Simulation summary

Sb on S's site in BaSnSeS in P21/c was studied in r²SCAN+rVV10, against HSE06's band edges, where its Sb's acceptor level above the valence-band top equals 0.76 eV and its defect's deepest level, from the nearer band edge equals 0.76 eV.